First-principles data

Formula	Space group	Functional	Remark	Energy relative to the P4mm structure [meV/atom]
ilmenite-type NbLiO3	R-3	TPSSh	doubtful: it includes the strain energy of another functional's geometry	-42.55